compound  system  theory  remark  infrared intensity (per cell, field normal to the surface) [km/mol]
OH-terminated α-cristobalite SiO$_{2}$(101) with 4.9 single Si-OH groups per nm²  band of the bend of OH bonded to Si (one mode per cell) at the reacting site before the step Mg-O-H* + Hf(NMe2)4 → Mg-O-Hf(NMe2)3* + HNMe2 (earlier: MgCp2 binds at O-H and loses Cp as CpH, then H2O replaces the grafted group's Cp with OH, releasing CpH), 1.6 nm² cell  rev-vdW-DF2  not checked against measurements; other bonds also changed, which the equation doesn't show  54